Computed values

[r²SCAN+U] FeO₆PdTe in No. 5: closest Te–O contact distance = 1.94 Å, closest Pd–O contact distance = 2.00 Å, closest Fe–O contact distance = 2.15 Å
[r²SCAN+U] Ag2CuFeF7 in C2/c: closest Cu–F contact distance = 1.90 Å, closest Fe–F contact distance = 1.91 Å, closest Ag–F contact distance = 2.32 Å
[DFT-r2SCAN] Ir₂NiSi₂Y in No. 74: closest Ni–Si contact distance = 2.33 Å, closest Ir–Si contact distance = 2.43 Å, closest Y–Ir contact distance = 3.02 Å
[DFT-r2SCAN] CePaSe₂ in No. 166: closest Pa–Se contact distance = 2.93 Å, closest Ce–Se contact distance = 2.99 Å
[r²SCAN+rVV10] AcBrPt in No. 164: nearest-neighbour Pt–Pt distance = 2.70 Å, closest Pt–Ac contact distance = 3.06 Å, closest Ac–Br contact distance = 3.22 Å
[DFT-r2SCAN] Co₂Pt₆V in No. 12: closest V–Pt contact distance = 2.61 Å, closest Co–Pt contact distance = 2.65 Å, nearest-neighbour Pt–Pt distance = 2.68 Å
[DFT-r2SCAN] Al₅Ba₅Ga in No. 187: nearest-neighbour Al–Al distance = 2.71 Å, closest Ba–Al contact distance = 3.48 Å, closest Ba–Ga contact distance = 3.48 Å
[DFT-r2SCAN] AlMn₄Ti in No. 216: nearest-neighbour Mn–Mn distance = 2.39 Å, closest Mn–Al contact distance = 2.83 Å, closest Ti–Mn contact distance = 2.84 Å
[DFT-r2SCAN] Pd₂₀Si₆Sr₃ in No. 225: closest Pd–Si contact distance = 2.44 Å, closest Sr–Pd contact distance = 2.93 Å
[DFT-r2SCAN] O₈Pt₃Sr₂ in No. 12: closest Pt–O contact distance = 2.00 Å, closest Sr–O contact distance = 2.39 Å
[DFT-r2SCAN] HfZrBi in I4mm: closest Hf–Bi contact distance = 3.11 Å, closest Zr–Bi contact distance = 3.12 Å
[r²SCAN+rVV10] C12H12ClNO3 in P-1: closest H–N contact distance = 1.01 Å, closest C–H contact distance = 1.08 Å, closest C–O contact distance = 1.21 Å, nearest-neighbour C–C distance = 1.35 Å, closest C–Cl contact distance = 1.73 Å